DFT results

r2SCAN+rVV10 gives Mo3Sr2Ba2O10 in I4/mmm a density of 6.45 g/cm³, a cohesive energy of 5.98 eV/atom and a states at Fermi level of 0.291 per eV per atom.
DFT-r2SCAN gives Si4O7Br2 in C2 a density of 2.38 g/cm³, an energy above competing phases of 15 meV/atom and a cohesive energy of 5.77 eV/atom.
r2SCAN+rVV10 predicts that YCl in R-3m has a density of 3.74 g/cm³, an energy above competing phases of 42 meV/atom, a cohesive energy of 4.64 eV/atom and a states at Fermi level of 0.60 per eV per atom.
DFT-r2SCAN gives GdZrP in I4/mmm a density of 7.25 g/cm³, an energy above competing phases of 39 meV/atom, a cohesive energy of 5.54 eV/atom and a states at Fermi level of 0.48 per eV per atom.
r2SCAN+rVV10 gives BiAuRa in P6_3/mmc a density of 10.24 g/cm³, an energy above competing phases of -94 meV/atom, a cohesive energy of 3.52 eV/atom and a states at Fermi level of 0.04 per eV per atom.
DFT-r2SCAN predicts that PaNdN2Se in P2/m has a density of 8.42 g/cm³ and an energy above competing phases of -43 meV/atom.
DFT-r2SCAN gives AlZnF5 in Cmcm a density of 3.90 g/cm³ and a cohesive energy of 4.63 eV/atom.
r2SCAN+rVV10 predicts that CuSrLiSe2 in Pnma has a density of 5.06 g/cm³, an energy above competing phases of 38 meV/atom and a cohesive energy of 4.01 eV/atom.
r2SCAN+rVV10 predicts that cubic ZrCs2I6 has a density of 4.76 g/cm³, an energy above competing phases of -83 meV/atom and a cohesive energy of 3.28 eV/atom.
DFT-r2SCAN predicts that MgRh6As4 in P-6m2 has a density of 9.37 g/cm³, an energy above competing phases of 24 meV/atom, a cohesive energy of 4.74 eV/atom and a states at Fermi level of 0.44 per eV per atom.
DFT-r2SCAN predicts that BaBrCl in P4/nmm has a density of 3.92 g/cm³, an energy above competing phases of 40 meV/atom and a cohesive energy of 4.30 eV/atom. When BaBrCl (Pnma) is measured, the density is 4.5 g/cm³ (Eu-doped).
DFT-r2SCAN predicts that La2NiAl in Pm-3m has a density of 6.03 g/cm³, an energy above competing phases of 176 meV/atom, a cohesive energy of 4.25 eV/atom and a states at Fermi level of 0.60 per eV per atom.
r2SCAN+rVV10 predicts that MoO3 in R3c has a density of 4.66 g/cm³, an energy above competing phases of 16 meV/atom and a cohesive energy of 5.72 eV/atom. Experimentally, MoO3 (orthorhombic, Pnma) has a density of 4.71 g/cm³ and a cohesive energy of 2136 kJ/mol (atomization energy at 0 K).
DFT-r2SCAN gives AgO in Fm-3m a density of 8.38 g/cm³, an energy above competing phases of 113 meV/atom, a cohesive energy of 2.90 eV/atom and a states at Fermi level of 0.66 per eV per atom. Measurements on AgO (P21/c) find a density of 7.483 g/cm³ (298 K).
DFT-r2SCAN predicts that PaAlSi2 in P-3m1 has a density of 6.77 g/cm³, an energy above competing phases of 55 meV/atom, a cohesive energy of 5.16 eV/atom and a states at Fermi level of 0.91 per eV per atom.
DFT-r2SCAN gives GaCuCl4 in P-43n a density of 2.36 g/cm³, an energy above competing phases of 11 meV/atom and a cohesive energy of 3.09 eV/atom.